DFT results

r²SCAN predicts that YSiBO5 in P3121, trigonal has a bulk modulus B_0 of 159 GPa.